First-principles data

Calculations on BeF₂ (Fm-3m, No. 225) with r2SCAN yield a ΔE relative to P3121 of 908.0 meV per atom.